r2SCAN+rVV10 predicts that tetrakis(dimethylamido)hafnium adsorbed on (110) face of molybdenum with a half monolayer of atomic oxygen adsorbed in threefold hollow positions (2×1 periodicity) (1.12 nm² periodic slab model) (remark: the adsorbed molecule has a nearly broken bond) has a shortest distance from the molecule's Hf to the surface's Mo of 3.10 angstrom.